Calculations on AgAs₄Ca₂Pd₃ [P4̄m2] with SG4 yield a density of states within about 0.4 eV of the Fermi level of 0.349 states/eV per atom. Calculations on CGaMo₂ [R3m] with r²SCAN yield a lattice constant a of 3.024 Å, a lattice constant c of 19.91 Å, a density of 8.644 g/cm³, a mean distance to the nearest neighbour of 2.269 Å and a shortest distance between two atoms of 2.113 Å. Measurements on CGaMo2 (P63/mmc) find a density of 8.79 g/cm³ (theoretical density from lattice parameters). Calculations on Te₄Ti₅ [I4/m] with optPBE-vdW yield a density of states within about 0.4 eV of the Fermi level of 0.955 states/eV per atom. With LDA, we obtain for an Al₂Mo(001) slab [Cmcm] (11.0 Å slab) (remark: doubtful: it includes the strain energy of another functional's geometry) a surface energy of 2.48 J/m2. With PBEsol, we obtain for a BaCo₂Ge₂(100) slab [I4/mmm] (9.9 Å slab) a work function of 3.79 eV. With r²SCAN, we obtain for Sb substituting for Pb in PbHg3Te4 [P-43m] (1 in 4) (remark: doubtful) a substitution energy of 1.20 eV. Calculations on the (010) surface of Ta2VO6 [C2/m] (3.7 Å film) with r²SCAN yield a net magnetic moment of 0.33 μB/atom. With HSE06, we obtain for a (110) slab of lithium peroxide (LiO) [Pnma] (7.9 Å slab) a mean distance to the nearest neighbour of 1.691 Å, a distance between the film's outermost nuclei of 7.885 Å and a shortest distance between two atoms of 1.475 Å.